URu2Al10 (Cmcm): theory against experiment

Band gap. Calculations give 0.00 eV with r2SCAN. Measurements give 0 eV (YbFe2Al10 type, a metal, no gap).